Calculated properties

Task: estimate the r2SCAN meta-GGA result for Y2Hf3 (Cmcm).
Answer: modulus of rigidity 35 GPa and tensile modulus 89 GPa

Task: estimate the r2SCAN meta-GGA result for Ca3Sc3AlSi2 (Fmmm).
Answer: modulus of rigidity 32 GPa and tensile modulus 79 GPa

Q: What does r2SCAN+rVV10 give for Sc7IrBr12 (R-3)?
A: The modulus of rigidity is 19 GPa and the tensile modulus is 47 GPa.

Q: What does r2SCAN meta-GGA give for InAlN2 (Pna21)?
A: The modulus of rigidity is 90 GPa and the tensile modulus is 230 GPa.

Task: estimate the r2SCAN meta-GGA result for CaY2C6 (I4/mmm).
Answer: modulus of rigidity 40 GPa and tensile modulus 105 GPa

Q: What does r2SCAN+rVV10 give for ZnInAlSnN4 (Pc)?
A: The modulus of rigidity is 78 GPa and the tensile modulus is 203 GPa.

Q: What does r2SCAN meta-GGA give for Zr16AsO31 (P1)?
A: The modulus of rigidity is 64 GPa and the tensile modulus is 171 GPa.

Task: estimate the r2SCAN+rVV10 result for CoNi2Bi2S2 (C2/m).
Answer: modulus of rigidity 27 GPa and tensile modulus 72 GPa